Simulation summary

crystal; symmetry; case; theory; remark; highest spin magnetic moment among all atomic sites [Bohr magnetons]
MnCo6Pt; P4/mmm, No. 123; ε_biax = +1.5% in the (100) plane; PBEsol; doubtful; 1.730
MnMg2S3; I-4m2, No. 119; -; PBEsol; -; 3.810